Relaxed structures from a DFT study of a free-standing (001) film of 6 cation layers cut from monoclinic (P21/c) HfO2; 2×1 cell, bare, doped with 1 Ti for Hf per 53 Å² cell

They can include metastable forms, forms that only their symmetry keeps from distorting, and reference structures, such as a clean host or a free molecule. Many lattices were held, and may come from another functional. Learned potentials proposed many of the starting structures, and made any amorphous part.

A film (23 Hf, 48 O and 1 Ti atoms), relaxed in r2SCAN+rVV10:
72
Lattice="10.1736 0 0 0 5.1829 0 0 0 29.3" pbc="T T F"
O 4.085 1.552 7.022
O 9.172 1.551 7.032
O 1.304 4.207 7.357
O 6.395 4.206 7.362
Hf 2.86 0.278 7.931
Hf 7.947 0.277 7.94
Hf 0.132 2.811 8.175
Hf 5.219 2.807 8.172
O 1.625 1.581 8.687
O 6.713 1.581 8.691
O 3.643 3.913 9.076
O 8.729 3.914 9.086
O 3.998 1.25 9.586
O 9.083 1.251 9.602
O 0.874 3.571 10.089
O 5.956 3.562 10.093
Hf 2.528 2.41 10.49
Hf 7.613 2.41 10.501
Hf 4.775 4.996 10.873
Hf 9.859 4.991 10.881
O 1.31 0.995 11.274
O 6.406 0.985 11.271
O 3.199 3.912 11.813
O 8.285 3.91 11.823
O 3.653 1.383 12.144
O 8.737 1.381 12.178
O 0.446 4.282 12.747
O 5.527 4.3 12.749
Hf 2.114 0.267 13.097
Hf 7.198 0.266 13.115
Hf 4.331 2.848 13.505
Hf 9.412 2.856 13.528
O 0.893 1.688 13.888
O 6 1.708 13.869
O 2.771 3.955 14.465
O 7.859 3.963 14.475
O 3.244 1.301 14.728
O 8.317 1.312 14.805
O 5.098 3.547 15.361
O 0.025 3.589 15.373
Hf 1.693 2.417 15.713
Hf 6.753 2.411 15.742
Hf 3.898 5.008 16.118
Hf 8.981 4.999 16.15
O 5.592 0.943 16.5
O 0.43 1.034 16.538
O 2.34 3.916 17.084
O 7.459 3.873 17.081
O 2.821 1.379 17.304
O 7.878 1.321 17.499
O 4.704 4.246 17.925
O 9.796 4.239 17.995
Hf 1.283 0.293 18.343
Hf 6.301 0.189 18.38
Hf 8.67 2.799 18.728
Hf 3.448 2.871 18.75
O 5.09 1.62 19.112
O 10.139 1.556 19.236
O 6.985 3.69 19.589
O 1.87 3.981 19.667
O 2.435 1.361 19.861
O 7.213 0.921 20.416
O 4.245 3.61 20.542
O 9.266 3.475 20.763
Hf 0.952 2.425 21.034
Hf 5.545 2.186 21.069
Ti 7.734 4.419 21.133
Hf 2.8 5.017 21.415
O 1.071 0.745 21.958
O 4.422 0.925 21.983
O 6.724 3.478 22.196
O 2.067 3.414 22.278
